Crystal & Space group & System & Method & Remark & Isotropic ¹¹B hyperfine coupling constant [MHz] & ¹¹B anisotropic hyperfine constant b (A∥ = a + 2b) [MHz] \\
\hline
BN & F-43m & Be on B's site next to a vacancy of N, charge -1, spin 1/2, about Cs symmetry, nucleus: B with 4 N at 1.54 to 1.57 Å, 2.48 Å from the atom with the most spin, mean of 2 alike & r2SCAN on HSE06 geometries & in a test radical the isotropic part was over 25% off the all-electron value & 20.1 & 1.88 \\